Calculated properties

Within DFT (r2SCAN), braggite (PdPt<sub>3</sub>S<sub>4</sub>) is found to have a hydrostatic pressure coefficient of the energy gap of 10.5 meV/GPa, a calculated V(dE_g/dV) of -1.62 eV, a calculated slope of the minimum direct gap vs. ln(V/V<sub>0</sub>) of -1.86 eV and a hydrostatic bulk modulus of 155 GPa. FeO<sub>11</sub>V<sub>3</sub>Zn<sub>2</sub> (P-1) was studied in r²SCAN+U, where its hydrostatic pressure coefficient of the energy gap equals -8.2 meV/GPa, its calculated V(dE_g/dV) equals 1.08 eV, its calculated slope of the minimum direct gap vs. ln(V/V<sub>0</sub>) equals 1.29 eV, its logarithmic volume derivative of the magnetic moment equals 0.04 and its hydrostatic bulk modulus equals 132 GPa.